{"compound": "Mn3Ir", "space_group": "P63/mmc", "system": "+2.4% biaxial strain in the (10-10) plane, other dimensions held", "method": "DFT (PBE)", "electronic density of states near the Fermi level (within about 0.2 eV) [states/eV per atom]": 1.168, "strain energy [meV per atom]": 28.01, "average in-plane stress (tensile positive) [GPa]": 14.95}
{"compound": "In2GaSeS3", "space_group": "P3m1", "system": "+4.5% uniaxial strain along [11-20], other dimensions held", "method": "r2SCAN+D3(BJ)", "electronic density of states near the Fermi level (within about 0.2 eV) [states/eV per atom]": 0.408, "strain energy [meV per atom]": 8.233, "uniaxial stress (+ tensile, − compressive) [GPa]": 2.390}